First-principles data

Compound; experiment; Method; E_form [eV/atom]
rock-salt KBr; formation enthalpy -94.12 kcal/mol, or -2.041 eV/atom (NaCl type, 298 K); RPBE; -1.76